Crystal  Symmetry  System  experiment  Functional  Remark  Result
ordered Cd0.8Hg0.2Te  R3m  at 8 GPa  -  Stillinger-Weber (force field)  -  lowest optical phonon frequency at Γ (imaginary shown as negative) 23.39 cm^-1
Cs2MgI4  I4/mmm  -  -  AK13  -  one-third of the trace of the high-frequency dielectric tensor 2.805; n_∞ (orientational average) 1.675; birefringence Δn (n_e − n_o) -0.021
Ba3TaNbO8  R3m  -  -  PBEsol  doubtful: the cell and its end members may not have kept one structure  enthalpy of mixing ΔH_mix from the R-3m end members Ba3Nb2O8 and Ba3Ta2O8 0.027 meV/atom
B1 YN  -  biaxial ε_∥ = +1.5%, (001) plane  -  HSE06  without LO-TO splitting  highest optical phonon frequency at Γ 246 cm^-1
CaBrF  F-43m  -  -  r2SCAN  -  V/N 22.3 Å³ per atom
AlB3PAs3  Pm  -  -  N12-SX  -  theoretical smallest direct gap 0.982 eV
NbWMo4  P-1  -  -  vdW-DF2  -  DOS near E_F (about ±0.4 eV) 0.584 states/eV per atom
Co2GaGe2  P-3m1  -  -  PBEsol  -  DOS near E_F (about ±0.2 eV) 0.329 states/eV per atom; VRH shear modulus G 65.88 GPa; VRH-averaged elastic modulus E 173.2 GPa; stiffness matrix element C11 223.8 GPa; stiffness matrix element C12 101.3 GPa; stiffness matrix element C13 109.8 GPa
γ-P3N5  -  -3% uniaxial deformation along [100], cell otherwise fixed  P3N5 (amorphous): optical gap = 5.1 eV (film, approximate value)  HSE06  -  theoretical electronic band gap 4.22 eV
Sc3In2YN6  P2/m  -  -  r2SCAN  -  ΔH_f -1.37 eV atom⁻¹
ZnSc2O  R3m  -  -  HSE06  -  DOS near E_F (about ±0.2 eV) 0.565 states/eV per atom; average electron speed at the Fermi level 3.362 10⁵ m/s
ZrGe2  Fddd  on the lattice of TaGe2  -  MGGAC  -  DOS near E_F (about ±0.2 eV) 0.279 states/eV per atom
GaSe  P6_3/mmc  -  GaSe (phase not stated): formation enthalpy = -161.2 kJ/mol  PET-OMat-S (machine-learned potential)  doubtful: it includes the strain energy of another functional's geometry  ΔH_f -0.30 eV atom⁻¹
double perovskite MgLa2GeO6  -  [11-20] axis strained uniaxially by +3%  -  HSE06  -  theoretical smallest direct gap 6.040 eV; E_strained − E_unstrained 7.756 meV/atom; uniaxial tensile stress (negative in compression) 7.054 GPa
ScSn3C3N  Pm  on the lattice of GaSn3C3N  -  r2SCAN  -  lowest optical phonon frequency at Γ (imaginary shown as negative) 92.94 cm^-1
HfNb4  R-3m  lattice fixed to that of TiNb4  -  PBEsol  -  DOS near E_F (about ±0.2 eV) 1.361 states/eV per atom
SrFeCoSi2  I-4m2  -  -  r2SCAN  -  V/N 16.7 Å³ per atom
D03-ordered Fe3Al  -  biaxial ε_∥ = -1%, (001) plane  unstrained Fe3Al (Fm-3m): saturation moment per atom = 1.3 μB  WC  -  net magnetization 1.55 μ_B/atom
ScCuSe2  P-421m  -  -  r2SCAN+D3(BJ)  -  theoretical smallest direct gap 1.046 eV
BaSr3H6Br2  Cm  -  -  HSE06  doubtful: it includes the strain energy of another functional's geometry  enthalpy of mixing ΔH_mix from the P-3m1 end members Ba2H3Br and Sr2H3Br 6.931 meV/atom
Y2SbO2  I4/mmm  -  -  OFR2  -  ΔH_f -2.85 eV atom⁻¹
ordered LiTa0.5Nb0.5O3  P1  -  -  r2SCAN  doubtful  electron effective mass m* 3.25 mₑ
Y3Ru2Au  P4/mmm  -  -  WC  -  V/N 20.0 Å³ per atom
Li2TlPO4  I-42m  [100] axis strained uniaxially by -1%  -  HSE06+BSE  -  binding energy of the first direct exciton 0.574 eV; lowest bright exciton energy 3.917 eV; refractive index at λ = 589 nm from the Bethe–Salpeter equation 2.133
AgAuCuVTe4  P222  -  -  HSE06  -  theoretical electronic band gap 1.09 eV
Ta3In  P4/mmm  -  -  PET-MAD-S 1.6 (machine-learned potential)  without LO-TO splitting  highest optical phonon frequency at Γ 167 cm^-1
Li2O  P4_2/mnm  (110) in-plane biaxial strain of -3.6%, no out-of-plane cell relaxation  -  rigid-ion Morse (force field)  -  E_strained − E_unstrained 26.81 meV/atom; mean biaxial stress (tension positive) -13.48 GPa
NiAl2  Cmcm  -  -  HSE06  -  DOS near E_F (about ±0.2 eV) 0.344 states/eV per atom
Ga4C3  R-3m  -  -  r2SCAN0  -  theoretical electronic band gap 2.08 eV
ScNi2Al  P4/mmm  -  -  HSEsol+SOC  -  DOS near E_F (about ±0.2 eV) 0.406 states/eV per atom; average electron speed at the Fermi level 6.488 10⁵ m/s
Si3CSn2  Imm2  -  -  PET-OMAD-S (machine-learned potential)  -  elastic Debye temperature θ_D 317.4 K
ordered Ge0.125Si0.875  P-4m2  [001] axis strained uniaxially by -1.5%  -  Tersoff (force field)  -  E_strained − E_unstrained 1.332 meV/atom; uniaxial tensile stress (negative in compression) -1.389 GPa